Within BLYP, the neutral O interstitial (O_i) in Sc6Sb5Se (space group C2/m) (36 atoms per supercell, pure elements as reference) (remark: doubtful: it includes the strain energy of another functional's geometry) is found to have a formation enthalpy of -2.57 eV. Within LDA, the neutral H interstitial (H_i) in ordered Cd0.8Hg0.2Te (space group Cm) (30 atoms per supercell, pure elements as reference) (remark: doubtful: it includes the strain energy of another functional's geometry) is found to have a formation enthalpy of 0.91 eV. A neutral As vacancy (site 1 of 5) in InAl5As5Sb (space group Cm) (36-atom cell, from the pure elements) was studied in LDA (remark: doubtful: it includes the strain energy of another functional's geometry), where its formation enthalpy equals 3.64 eV. The neutral Hf vacancy (V_Hf) (next to 6 Se) in Hf2Sn2S3Se5 (space group P3m1) (36 atoms per supercell, pure elements as reference) was studied in PET-OMat-S+D3(BJ) (machine-learned potential), where its formation enthalpy equals 7.10 eV. The neutral O vacancy (V_O) (next to 3 Mg and 1 Sn) in Mg2Sn2GeO8 (space group C2/m) (26 atoms per supercell, pure elements as reference) was studied in MACE-MPA-0 (machine-learned potential), where its formation enthalpy equals 3.96 eV. A neutral Cs vacancy in Cs2BaI4 (space group C2/m) (28-atom cell, from the pure elements) was studied in r2SCAN+D4, where its formation enthalpy equals 4.65 eV. A neutral Se-on-S antisite (Se_S) in ordered Cs2S0.5Se0.5 (space group R-3m) (24 atoms per supercell, pure elements as reference) was studied in LDA (remark: doubtful: it includes the strain energy of another functional's geometry), where its formation enthalpy equals -0.03 eV. Within WC, a neutral Ga vacancy (site 5 of 5) in Ga5AlN6 (space group Pm) (24-atom cell, from the pure elements) (remark: doubtful: it includes the strain energy of another functional's geometry) is found to have a formation enthalpy of 7.26 eV. Within r2SCAN+SOC, a neutral Ge interstitial in SrCuGe (space group P4/nmm) (24-atom cell, from the pure elements) (remark: doubtful: it includes the strain energy of another functional's geometry) is found to have a formation enthalpy of 1.32 eV. The neutral In vacancy (V_In) (site 3 of 4) in In7As5Sb2 (space group I-4m2) (28 atoms per supercell, pure elements as reference) was studied in r²SCAN, where its formation enthalpy equals 2.80 eV. Within HSE06, a neutral Se vacancy (site 2 of 4) in CrPSe4 (space group P-1) (36-atom cell, from the pure elements) (remark: doubtful: it includes the strain energy of another functional's geometry) is found to have a formation enthalpy of 0.82 eV. Within rev-vdW-DF2, the neutral Pd vacancy (V_Pd) in PdCu4 (space group C2/m) (in the palladium-rich limit, using a cell of 30 atoms) (remark: doubtful: it includes the strain energy of another functional's geometry) is found to have a formation enthalpy of 1.22 eV. Within LDA, a neutral Sn-on-Si antisite (Sn_Si) (site 2 of 4) in ordered Sn0.0625Si0.4375Ge0.5 (space group Amm2) (32 atoms per supercell, pure elements as reference) (remark: doubtful: it includes the strain energy of another functional's geometry) is found to have a formation enthalpy of 0.13 eV. The neutral Bi vacancy (V_Bi) (site 2 of 3) in La4Zn3Bi8 (space group Fmm2) (30 atoms per supercell, pure elements as reference) was studied in MACE-MPA-0 (machine-learned potential), where its formation enthalpy equals 1.24 eV. In the lab, Mg (hcp, P63/mmc) shows a vacancy formation energy of 0.89 eV. The neutral vacancy (V_Mg) in hcp Mg (36 atoms per supercell, pure elements as reference) was studied in LDA (remark: doubtful: it includes the strain energy of another functional's geometry), where its formation enthalpy equals 0.86 eV. Within rVV10, the neutral Br vacancy (V_Br) (site 1 of 2) in InTaOBr4 (space group P1) (28 atoms per supercell, pure elements as reference) (remark: doubtful: it relaxed to a cell whose proportions differ from the given one's by over 8%) is found to have a formation enthalpy of 2.69 eV. Within r²SCAN, a neutral Hf vacancy (14-fold site) in Hf4FeZn3 (space group P4/mmm) (32-atom cell, from the pure elements) (remark: doubtful: it includes the strain energy of another functional's geometry) is found to have a formation enthalpy of 2.63 eV. A neutral Ta-on-Si antisite (Ta_Si) in Ta4CoSi (space group I422) (24 atoms per supercell, pure elements as reference) was studied in r²SCAN, where its formation enthalpy equals 4.17 eV. The neutral Mg vacancy (V_Mg) (site 6 of 7) in ordered Mg0.875Zn0.125O (space group Cm) (32 atoms per supercell, pure elements as reference) was studied in HSE06, where its formation enthalpy equals 8.96 eV. Within PBEsol, a neutral F vacancy in SrZnSbF (space group P4/nmm) (32-atom cell, from the pure elements) is found to have a formation enthalpy of 6.05 eV. The neutral P vacancy (V_P) (site 2 of 2) in Pd2P (space group P31m) (in the phosphorus-rich limit, using a cell of 27 atoms) was studied in HSE06 (remark: doubtful: it includes the strain energy of another functional's geometry), where its formation enthalpy equals -0.45 eV. Within LDA, a neutral O vacancy (site 1 of 3) in YGaO3 (space group C2/c) (40-atom cell, from the pure elements) (remark: doubtful: it includes the strain energy of another functional's geometry) is found to have a formation enthalpy of 5.49 eV. Within MACE-MPA-0 (machine-learned potential), a neutral Pt-on-Sc antisite in ScPt2Zn (space group I4/mmm) (32-atom cell, from the pure elements) is found to have a formation enthalpy of 2.13 eV. Within r2SCAN+SOC, the neutral Hf self-interstitial (Hf_i) in Hf2Ta2C3 (space group R3m) (28 atoms per supercell, pure elements as reference) (remark: doubtful: it includes the strain energy of another functional's geometry) is found to have a formation enthalpy of 8.62 eV.